S6SnTa3 (#193) / DFT-r2SCAN / density: 6.69 g/cm³ / energy above competing phases: -34 meV/atom / cohesive energy: 5.62 eV/atom / states at Fermi level: 0.25 per eV per atom
S4SeTe2Y4 (#12) / r²SCAN+rVV10 / density: 4.66 g/cm³ / energy above competing phases: 11 meV/atom / cohesive energy: 5.45 eV/atom
La2SnO (P4/nmm) / DFT-HSE06 / density: 6.47 g/cm³ / energy above competing phases: 20 meV/atom
N3Na3W (#9) / DFT-r2SCAN / density: 4.60 g/cm³ / energy above competing phases: -59 meV/atom / cohesive energy: 4.26 eV/atom
PbTe3 (#123) / r²SCAN+rVV10 / density: 7.40 g/cm³ / energy above competing phases: 63 meV/atom / cohesive energy: 2.84 eV/atom / states at Fermi level: 0.34 per eV per atom
Cu2Fe5Li5O12 (#5) / r²SCAN+U / density: 4.74 g/cm³ / energy above competing phases: 36 meV/atom
CoAsS (cobalt arsenic sulfide) (#31) / DFT-r2SCAN / density: 6.25 g/cm³ / energy above competing phases: -65 meV/atom / cohesive energy: 4.00 eV/atom [observed: CoAsS (Pca21): density = 6.33 g/cm³]
cubic double perovskite barium magnesium rhenium oxide / DFT-r2SCAN / density: 7.31 g/cm³ / cohesive energy: 5.75 eV/atom / states at Fermi level: 0.396 per eV per atom
SmPd2Pt3 (P6/mmm) / DFT-r2SCAN / density: 14.53 g/cm³ / energy above competing phases: -6 meV/atom / states at Fermi level: 0.74 per eV per atom
Cl4GdLi (#88) / DFT-r2SCAN / density: 3.68 g/cm³ / energy above competing phases: 1 meV/atom / cohesive energy: 4.22 eV/atom
Sc2AsSe (Imma) / DFT-r2SCAN / density: 4.95 g/cm³ / energy above competing phases: 12 meV/atom / cohesive energy: 5.12 eV/atom / states at Fermi level: 0.39 per eV per atom
In2MgS2Se2 (#166) / r²SCAN+rVV10 / density: 4.43 g/cm³ / energy above competing phases: 9 meV/atom / cohesive energy: 3.65 eV/atom
HfN2Y (#166) / DFT-r2SCAN / density: 9.52 g/cm³ / energy above competing phases: -17 meV/atom / cohesive energy: 6.99 eV/atom / states at Fermi level: 0.21 per eV per atom
CaO4Sr3 (#65) / r²SCAN+rVV10 / density: 4.71 g/cm³ / energy above competing phases: 27 meV/atom / cohesive energy: 5.51 eV/atom
Ru2Sn2Zn3 (#62) / r²SCAN+rVV10 / density: 9.14 g/cm³ / energy above competing phases: -12 meV/atom / cohesive energy: 3.82 eV/atom / states at Fermi level: 0.26 per eV per atom
HfO6PrSb (#149) / DFT-r2SCAN / density: 6.97 g/cm³ / energy above competing phases: 47 meV/atom
Sr3Cu4Ge4 (Immm) / DFT-r2SCAN / density: 5.84 g/cm³ / energy above competing phases: 30 meV/atom / cohesive energy: 3.75 eV/atom / states at Fermi level: 0.40 per eV per atom
BaPdS2 (#63) / r²SCAN+U / density: 4.94 g/cm³ / energy above competing phases: 5 meV/atom
Ba2HgI6 (#14) / r²SCAN+rVV10 / density: 5.58 g/cm³ / energy above competing phases: 14 meV/atom / cohesive energy: 3.04 eV/atom
AgGaMg2Te4 (#121) / r²SCAN+rVV10 / density: 4.81 g/cm³ / energy above competing phases: 15 meV/atom / cohesive energy: 3.13 eV/atom
Al9Fe2 (#14) / DFT-r2SCAN / density: 3.58 g/cm³ / energy above competing phases: 35 meV/atom / cohesive energy: 3.93 eV/atom / states at Fermi level: 0.30 per eV per atom
As4Cu3MgO14 (#1) / r²SCAN+U / density: 4.46 g/cm³ / energy above competing phases: 20 meV/atom
AgInTe4Zn2 (#82) / r²SCAN+rVV10 / density: 5.84 g/cm³ / energy above competing phases: 7 meV/atom / cohesive energy: 2.80 eV/atom
BeCaTe2 (#43) / DFT-r2SCAN / density: 4.47 g/cm³ / cohesive energy: 3.64 eV/atom
MoS3Ti (#11) / DFT-r2SCAN / density: 4.69 g/cm³ / energy above competing phases: 30 meV/atom / cohesive energy: 5.05 eV/atom / states at Fermi level: 0.36 per eV per atom
CuGaSe4Zn2 (#82) / DFT-r2SCAN / density: 5.41 g/cm³ / cohesive energy: 3.18 eV/atom
BeCu2SiTe4 (#121) / DFT-r2SCAN / density: 5.58 g/cm³ / energy above competing phases: 34 meV/atom / cohesive energy: 3.35 eV/atom
As3Ga5Te3 (#8) / DFT-r2SCAN / density: 5.45 g/cm³ / energy above competing phases: 29 meV/atom / cohesive energy: 3.09 eV/atom
Cl3CuLa3 (#221) / r²SCAN+rVV10 / density: 4.79 g/cm³ / energy above competing phases: 37 meV/atom / cohesive energy: 4.65 eV/atom / states at Fermi level: 0.90 per eV per atom
Ca2SnO4 (calcium orthostannate) (#55) / r²SCAN+rVV10 / density: 4.84 g/cm³ / energy above competing phases: -24 meV/atom / cohesive energy: 5.56 eV/atom
hexagonal zirconium monoxide (#189) / DFT-r2SCAN / density: 6.92 g/cm³ / energy above competing phases: -42 meV/atom / cohesive energy: 7.16 eV/atom / states at Fermi level: 0.02 per eV per atom
GaNi2O4 (#227) / DFT-r2SCAN / density: 6.05 g/cm³ / energy above competing phases: 14 meV/atom / cohesive energy: 4.81 eV/atom / states at Fermi level: 0.45 per eV per atom